MgTaN2, film, in (110) orientation,, slab thickness ca. 9 Å, Miller indices {100} in the underlying cubic lattice, Cd substitution at the outermost Mg positions by WC → work function φ 2.79 eV